First-principles data

Within B3LYP-D4/C-PCM, the breaking of the Ge-Si bond in a cluster model of SiGe, Ge(SiH3)2F-SiH3, on reaction with OH⁻ in the aqueous phase (1 M etchant, 3 more waters treated explicitly, associative channel) (remark: this method missed its lab check; ωB97M-V's barriers for Ge and SiGe are far above those from measured etch rates) is found to have a Gibbs energy rise at 25 °C (between the two points that set ωB97M-V's barrier) of 103.3 kJ/mol. water-induced W–O bond scission in aqueous WO2(OH)-OWO2OH (a molecular model of WO3) (hydrolysis pathway, in pure water, 2 extra water molecules treated explicitly) was studied in B3LYP-D4/C-PCM (remark: this method missed its lab check; rough, as its top isn't a saddle; the metal has fewer neighbors than in many solids, so may react far more easily than its film; the metal may hold too few waters; ωB97M-V's barriers on metals are below measured ones; forms with a further bridge, which can be much lower, were left out), where its Gibbs energy rise at 25 °C (between the two points that set ωB97M-V's barrier) equals 27.9 kJ/mol. the SiON wet-etch step in which H3PO4 cleaves the Si-O bond of the model cluster Si(OH)3-OSi(NH2)3 in water (1 M etchant, 3 more waters treated explicitly, associative channel) was studied in B3LYP-D4/C-PCM (remark: this method missed its lab check), where its Gibbs energy rise at 25 °C (between the two points that set ωB97M-V's barrier) equals 75.4 kJ/mol. the Si–H bond-breaking reaction of silicon with HF in aqueous media (cluster model: SiH(SiH3)2–H) (no extra explicit waters, [etchant] = 1 mol/L, direct path with no adduct formed) was studied in B3LYP-D4/C-PCM (remark: this method missed its lab check), where its Gibbs energy rise at 25 °C (between the two points that set ωB97M-V's barrier) equals 170.0 kJ/mol. Within B3LYP-D4/C-PCM, the aqueous cleavage of the Si-B bond of SiH2(OH)-BH3⁻ (a cluster model of boron-doped silicon) by acid hydrolysis with H3O⁺ (direct mechanism with no adduct intermediate, 3 additional explicit waters, etchant concentration 1 mol/L) (remark: this method missed its lab check; probably too high, as the hydronium must stay beside the bond) is found to have a Gibbs energy rise at 25 °C (between the two points that set ωB97M-V's barrier) of 58.7 kJ/mol. Within B3LYP-D4/C-PCM, attack by H2O2, with retention of its O–O bond, that ruptures the Zr–O bond of a Zr(OH)3-OZr(OH)3 cluster representing ZrO2 in aqueous medium (1 M etchant, 3 more waters treated explicitly, bond from the metal to the incoming group forms first) (remark: this method missed its lab check; the metal has fewer neighbors than in many solids, so may react far more easily than its film; the metal may hold too few waters; ωB97M-V's barriers on metals are below measured ones; forms with a further bridge, which can be much lower, were left out) is found to have a Gibbs energy rise at 25 °C (between the two points that set ωB97M-V's barrier) of 40.9 kJ/mol. Within B3LYP-D4/C-PCM, the Si–H hydrolysis step for Si(SiH3)F2-H in water, facilitated by NH3 (silicon cluster model) (1 M etchant, 3 more waters treated explicitly, associative channel) (remark: this method missed its lab check) is found to have a Gibbs energy rise at 25 °C (between the two points that set ωB97M-V's barrier) of 60.0 kJ/mol. the Si–N bond-breaking reaction between H3PO4 and SiF2-NH in the Si3N4 model ring SiF2NH(SiH2NH) under aqueous conditions (1 M etchant, 3 more waters treated explicitly, associative channel) was studied in B3LYP-D4/C-PCM (remark: this method missed its lab check; ωB97M-V's Si-N barriers are far below those from measured etch rates), where its Gibbs energy rise at 25 °C (between the two points that set ωB97M-V's barrier) equals 36.9 kJ/mol. the splitting of Zn(OH)(H2O)2-OGa(OH)2(H2O) at the Zn-O linkage by aqueous HCl etchant (cluster model for IGZO, ITO and other In, Ga, Zn or Sn oxides) (3 additional explicit water molecules, 1 M preassociated etchant, incoming ligand binds to the metal first) was studied in B3LYP-D4/C-PCM (remark: this method missed its lab check; the metal has fewer neighbors than in many solids, so may react far more easily than its film; the metal may hold too few waters; ωB97M-V's barriers on metals are below measured ones; forms with a further bridge, which can be much lower, were left out), where its Gibbs energy rise at 25 °C (between the two points that set ωB97M-V's barrier) equals 17.1 kJ/mol. Within B3LYP-D4/C-PCM, the aqueous oxidation of the Ge-H bond of Ge(GeH3)2(OH)-H (a cluster model of germanium) by HO2⁻ (3 further explicit waters, etchant at 1 mol/L, one-step oxidation) (remark: this method missed its lab check; ωB97M-V's barriers for Ge and SiGe are far above those from measured etch rates) is found to have a Gibbs energy rise at 25 °C (between the two points that set ωB97M-V's barrier) of 102.6 kJ/mol. Within B3LYP-D4/C-PCM, the breaking of the Ge-Si bond in a cluster model of SiGe, GeH(OH)2-SiH3, on reaction with NH2O⁻ in the aqueous phase (1 M etchant, 3 more waters treated explicitly, associative channel) (remark: this method missed its lab check; ωB97M-V's barriers for Ge and SiGe are far above those from measured etch rates) is found to have a Gibbs energy rise at 25 °C (between the two points that set ωB97M-V's barrier) of 104.0 kJ/mol. H2SO5-driven aqueous oxidation of Si-H in the Si(OSiH3)2(SiH3)-H model cluster of native silicon oxide (stepwise oxidation mechanism, with 3 additional explicit waters, etchant as a preformed complex at 1 M) was studied in B3LYP-D4/C-PCM (remark: this method missed its lab check), where its Gibbs energy rise at 25 °C (between the two points that set ωB97M-V's barrier) equals 103.8 kJ/mol. Within B3LYP-D4/C-PCM, the reaction of HF with Si(OH)2-O in the Si(OH)2O(SiH2O)3 ring (cluster model of SiO2) in aqueous solution, breaking the Si-O bond (1 M etchant, 3 more waters treated explicitly, associative channel) (remark: this method missed its lab check) is found to have a Gibbs energy rise at 25 °C (between the two points that set ωB97M-V's barrier) of 70.8 kJ/mol. the breaking of the In-N bond in a cluster model of InN, In(OH)F(H2O)-NHIn(OH)2(H2O), on reaction with HF in the aqueous phase (1 M etchant, 3 more waters treated explicitly, bond from the metal to the incoming group forms first) was studied in B3LYP-D4/C-PCM (remark: this method missed its lab check; the metal has fewer neighbors than in many solids, so may react far more easily than its film; the metal may hold too few waters; ωB97M-V's barriers on metals are below measured ones; forms with a further bridge, which can be much lower, were left out), where its Gibbs energy rise at 25 °C (between the two points that set ωB97M-V's barrier) equals 67.8 kJ/mol. aqueous-phase Ge-O bond scission by HF in the SiGe oxide model cluster Ge(OH)3-OSiH3 (1 M etchant, 6 more waters treated explicitly, associative channel) was studied in B3LYP-D4/C-PCM (remark: this method missed its lab check), where its Gibbs energy rise at 25 °C (between the two points that set ωB97M-V's barrier) equals 31.9 kJ/mol. Within B3LYP-D4/C-PCM, the aqueous oxidation of the Si-H bond of SiH3-H by peracetic acid with HF (3 more explicit waters, c(etchant) = 1 mol/L, etchant preassembled, oxidation in one step) (remark: this method missed its lab check) is found to have a Gibbs energy rise at 25 °C (between the two points that set ωB97M-V's barrier) of 120.5 kJ/mol. Within B3LYP-D4/C-PCM, the aqueous cleavage of the Ta-O bond of TaO(OH)2-OTaO(OH)2 (a cluster model of Ta2O5) by HF (6 further explicit waters, etchant at 1 mol/L, a path on which the metal first binds the new group) (remark: this method missed its lab check; the metal has fewer neighbors than in many solids, so may react far more easily than its film; the metal may hold too few waters; ωB97M-V's barriers on metals are below measured ones; forms with a further bridge, which can be much lower, were left out) is found to have a Gibbs energy rise at 25 °C (between the two points that set ωB97M-V's barrier) of 54.4 kJ/mol. Within B3LYP-D4/C-PCM, the cleavage of the SiH-Si backbond by NH2O⁻ in water at a corner of the H-capped Si10 cage model of Si(111) (1 M etchant, 3 more waters treated explicitly, associative channel) (remark: this method missed its lab check) is found to have a Gibbs energy rise at 25 °C (between the two points that set ωB97M-V's barrier) of 87.8 kJ/mol. Within B3LYP-D4/C-PCM, the breaking of the Si-N bond in a cluster model of SiCN, Si(CH3)(NH2)2-NHSiH3, on reaction with H2F3⁻ in the aqueous phase (1 M etchant, 3 more waters treated explicitly, associative channel) (remark: this method missed its lab check; probably overstates the barrier, as another protonated group would leave first; ωB97M-V's Si-N barriers are far below those from measured etch rates) is found to have a Gibbs energy rise at 25 °C (between the two points that set ωB97M-V's barrier) of 45.5 kJ/mol. Within B3LYP-D4/C-PCM, the aqueous cleavage of the Si-N bond of Si(OSi(OH)3)(OH)2-NHSiH3 (a cluster model of nitride with silica on it) by H2F3⁻ (1 M etchant, 3 more waters treated explicitly, associative channel) (remark: this method missed its lab check; ωB97M-V's Si-N barriers are far below those from measured etch rates) is found to have a Gibbs energy rise at 25 °C (between the two points that set ωB97M-V's barrier) of 31.5 kJ/mol. the aqueous cleavage of the Si-Si bond of Si(OH)3-Si(OH)3 (a cluster model of silicon) by F⁻ (3 further explicit waters, etchant at 1 mol/L, associative path) was studied in B3LYP-D4/C-PCM (remark: this method missed its lab check), where its Gibbs energy rise at 25 °C (between the two points that set ωB97M-V's barrier) equals 85.1 kJ/mol. Within B3LYP-D4/C-PCM, aqueous H2O2 oxidation of the Si-C bond in a Si(OH)2F-CH3 cluster representing low-k SiCOH (reactants plus 3 explicit H2O, etchant conc. 1 M, multistep oxidative route) (remark: this method missed its lab check) is found to have a Gibbs energy rise at 25 °C (between the two points that set ωB97M-V's barrier) of 138.3 kJ/mol. the aqueous cleavage of the Sn-O bond of SnF3-OSi(OH)3 (a cluster model of a silicate of Sn) by HF2⁻ (3 further explicit waters, etchant at 1 mol/L, a path on which the metal first binds the new group) was studied in B3LYP-D4/C-PCM (remark: this method missed its lab check; the metal has fewer neighbors than in many solids, so may react far more easily than its film; the metal may hold too few waters; ωB97M-V's barriers on metals are below measured ones; forms with a further bridge, which can be much lower, were left out), where its Gibbs energy rise at 25 °C (between the two points that set ωB97M-V's barrier) equals 51.8 kJ/mol. Within B3LYP-D4/C-PCM, the Ge-Ge bond scission of the Ge model cluster Ge(OH)3-GeH3 by H3O⁺-mediated acid hydrolysis in water (1 M etchant, 3 more waters treated explicitly, associative channel) (remark: this method missed its lab check; probably too high, as the hydronium must stay beside the bond; ωB97M-V's barriers for Ge and SiGe are far above those from measured etch rates) is found to have a Gibbs energy rise at 25 °C (between the two points that set ωB97M-V's barrier) of 217.8 kJ/mol. the breaking of the Ti-O bond in a cluster model of TiO2, Ti(OH)3-OTi(OH)3, on reaction with HF in the aqueous phase (1 M etchant, 2 more waters treated explicitly, bond from the metal to the incoming group forms first) was studied in B3LYP-D4/C-PCM (remark: this method missed its lab check; the metal has fewer neighbors than in many solids, so may react far more easily than its film; the metal may hold too few waters; ωB97M-V's barriers on metals are below measured ones; forms with a further bridge, which can be much lower, were left out), where its Gibbs energy rise at 25 °C (between the two points that set ωB97M-V's barrier) equals 50.4 kJ/mol. Within B3LYP-D4/C-PCM, cleavage of the Si-O bond of Si(OH)2-O by H3PO4 with H3O⁺ in aqueous solution, ring Si(OH)2O(SiH2O) (cluster model of strained SiO2) (associative mechanism, 3 additional explicit waters, preformed etchant complex at 1 mol/L) (remark: this method missed its lab check) is found to have a Gibbs energy rise at 25 °C (between the two points that set ωB97M-V's barrier) of 19.1 kJ/mol. Within B3LYP-D4/C-PCM, the aqueous cleavage of the Si-Si bond of SiF2-Si on an edge of a ten-atom silicon cage capped with H, as on a (100) face (a cluster model of silicon), by water (helped by H3PO4) (1 M etchant, 3 more waters treated explicitly, associative channel) (remark: this method missed its lab check) is found to have a Gibbs energy rise at 25 °C (between the two points that set ωB97M-V's barrier) of 107.1 kJ/mol. the aqueous cleavage of the Si-Si bond of Si(OH)3-Si(SiH3)3 (a cluster model of silicon) by F⁻ (3 further explicit waters, etchant at 1 mol/L, associative path) was studied in B3LYP-D4/C-PCM (remark: this method missed its lab check), where its Gibbs energy rise at 25 °C (between the two points that set ωB97M-V's barrier) equals 55.2 kJ/mol. Within B3LYP-D4/C-PCM, the aqueous cleavage of the Ge-O bond of Ge(GeH3)3-OGeH3 (a cluster model of germanium's native oxide) by HF with H3O⁺ (associative mechanism, 3 additional explicit waters, preformed etchant complex at 1 mol/L) (remark: this method missed its lab check) is found to have a Gibbs energy rise at 25 °C (between the two points that set ωB97M-V's barrier) of 15.6 kJ/mol. the aqueous cleavage of the Ge-Si bond of GeH(OH)2-SiH3 (a cluster model of SiGe) by water (helped by H3PO4) (3 further explicit waters, etchant at 1 mol/L, direct path with no adduct) was studied in B3LYP-D4/C-PCM (remark: this method missed its lab check; ωB97M-V's barriers for Ge and SiGe are far above those from measured etch rates), where its Gibbs energy rise at 25 °C (between the two points that set ωB97M-V's barrier) equals 164.5 kJ/mol. F⁻ attack on a SiH(GeH3)2-OH cluster representing SiGe with Si–O bond rupture in aqueous medium (1 M etchant, 3 more waters treated explicitly, associative channel) was studied in B3LYP-D4/C-PCM (remark: this method missed its lab check; rough, as its top isn't a saddle), where its Gibbs energy rise at 25 °C (between the two points that set ωB97M-V's barrier) equals 94.9 kJ/mol. Within B3LYP-D4/C-PCM, OH⁻-mediated Si–N bond breaking with N(CH3)4⁺ participation in the SiCN model compound Si(CH3)2(NH2)-NHSiH3 in water (associative mechanism, 3 additional explicit waters, preformed etchant complex at 1 mol/L) (remark: this method missed its lab check; ωB97M-V's Si-N barriers are far below those from measured etch rates) is found to have a Gibbs energy rise at 25 °C (between the two points that set ωB97M-V's barrier) of 97.3 kJ/mol.